First-principles data

HSE06 on r2SCAN geometries run on non-crystalline InGaZnO₄ formed by cooling at 270 kelvin per picosecond, O atom (bonded to 2 In and 1 Zn; 2.73 Å from the defect) at interstitial H (charge -1; as H on metal; nearest metals In at 1.8 Å, In at 2.8 Å, Zn at 3.1 Å, Ga at 3.1 Å and Zn at 3.3 Å) (remark: such values missed their lab check; a learned potential made the glass; usually not the lowest form at this charge) finished: quadrupole coupling C_Q of ¹⁷O = 4.38 MHz
optB88-vdW//rev-vdW-DF2 run on dissociation step CN(a) → C(a) + N(a) on Mo(110) with a pre-existing adlayer of 10.7 O atoms per nm², supercell area of 1.12 nm² (remark: the same calculation in rev-vdW-DF2 missed its lab check on clean surfaces' barriers; the layer has a lower arrangement that the search missed; the barrier may be far too high, as the path may not begin at the reactant's lowest pose; the surface itself rearranges; the layer rearranges into a higher form than its reference, and a lower one may exist) finished: activation barrier from the adsorbed reactant = 1.48 eV, energy of the transition state less that on the clean surface, both relative to the gas = 0.91 eV